{"formula": "Y2NbVSe8", "sg": "I-4", "xc": "LDA", "remark": "doubtful: the cell and its end members may not have kept one structure", "energy of mixing from YVSe4 and YNbSe4 in the I41/a structure [meV/atom]": 3.930}